Benchmark for rock-salt LaSb (Fm-3m)

Debye temperature. Experiment gives 211 K and 190 K (NaCl type, single crystal). Calculations give 225.4 K with DFT (PBEsol), 228 K with MACE-MPA-0 (machine-learned potential), 234.8 K with r2SCAN+D4, 233 K with DFT (r2SCAN), 235.6 K with DFT (LDA), 220.3 K with DFT (PBE) and 236 K with r2SCAN+rVV10.

Band gap. Experiment gives 0 eV (NaCl type, a metal, no gap). Calculations give 0.00 eV with PBE+D3, 0.00 eV with DFT (PBE), 0.38 eV with B3LYP, 0.14 eV with mBJ, 0.00 eV with HSEsol, 0.23 eV with mTASK, on the r2SCAN+rVV10 structure, 0.00 eV with hybrid DFT (HSE06), 0.00 eV with RPBE, 0.00 eV with HSE06, corrected for spin-orbit coupling, 0.00 eV with optB88-vdW, 0.00 eV with HSE06+D3, 0.00 eV with LDA+SOC, 0.00 eV with r2SCAN+D4 and 0.00 eV with LDA (VWN).

Cohesive energy. Measurements give 913 kJ/mol, or 4.73 eV per atom (heats of formation). Calculations give 4.77 eV/atom with DFT (r2SCAN), 4.74 eV/atom with DFT (PBE) and 5.03 eV/atom with r2SCAN+rVV10.

Lattice constant a. In the lab it is 6.48 Å (NaCl type (B1)). Calculations give 6.401 Å with DFT (LDA), 6.546 Å with DFT (PBE), 6.726 Å with vdW-DF2, 6.537 Å with PBE0, 6.591 Å with rVV10, 6.539 Å with SCAN, 6.452 Å with DFT (PBEsol), 6.46 Å with AM05, 6.563 Å with DFT (r2SCAN), 6.669 Å with LAK, 6.497 Å with optB86b-vdW, 6.496 Å with vdW-DF3-opt2, 6.533 Å with hybrid DFT (HSE06) and 6.553 Å with r2SCAN0.